Calculated properties

formula	space group	theory	tuned short-range Fock exchange fraction α [%]	quadratic spread of the Wannier function used to tune the functional [Å²]
SrI2Br4	I4_1/a	an optimally tuned hybrid (PBE-based)	46.5	2.10